Ir3 O8 Ti1 (P2/m), +3% uniaxial deformation along [001]
functional: DFT (LDA)
density of states within about 0.4 eV of the Fermi energy: 0.399 states/eV per atom
strain-induced change in total energy: 2.760 meV per atom
σ (uniaxial, tension positive): 3.057 GPa

Cd2 S1 Se1 (P4/mmm)
functional: DFT (LDA)
density of states within about 0.4 eV of the Fermi energy: 0.283 states/eV per atom
G_VRH: 37.21 GPa
Hill Young's modulus EH: 96.84 GPa
Poisson's ratio (Hill): 0.301